Computed values

## ZnPt6Zr [P4/mmm]
DFT-r2SCAN results
wavelength of the reflectance dip: 700 nm
reflectivity at the dip: 55 %

## AlInMg5 [P4/mmm]
DFT-r2SCAN results
density of electronic states at εF: 0.32 per eV per atom